| formula | symmetry | method | result |
|---|---|---|---|
| CaAl2P2 | P6_3/mmc | r2SCAN+rVV10 | shear modulus 52 GPa; Young's modulus 127 GPa |
| (010) ScMg2Ni surface | Pmmm | RPBE | energy of hydrogen adsorption with the revised Perdew–Burke–Ernzerhof (RPBE) functional -0.12 eV; CO adsorption energy (RPBE) -0.39 eV; DFT-RPBE adsorption energy of atomic hydrogen minus that of CO 0.28 eV |